* C3 Ge1 Si4 (P3m1): rSCAN calculated band gap 0.0 eV
* Si2N2O, (010) film, about 8 Å thick, with Sb for the outermost N: HSE06@PBE calculated band gap 2.2 eV
* rhombohedral bismuth (R3̄m), (112̄0) surface, 4.6 Å thin film: DFT (LDA) calculated band gap 0.0 eV; vs experimental value: bulk Bi (R-3m): smallest direct gap = 0.01 eV (semimetal, gap at L point, approximate)
* As1 Ga1 In1 P1 (P3m1): DFT (PBEsol) calculated band gap 0.3 eV